First-principles data

| Compound | Space group | Functional | Result |
|---|---|---|---|
| Ta4NbHf3Ge4 | Amm2 | PBEsol | electronic density of states near the Fermi level (within about 0.4 eV) 0.417 states/eV per atom; highest zone-center phonon frequency of the computed cell 265.7 cm-1 |
| Cu2TiSi | F-43m | WC | electronic density of states near the Fermi level (within about 0.2 eV) 0.565 states/eV per atom; ⟨vF⟩ 3.245 10⁵ m/s |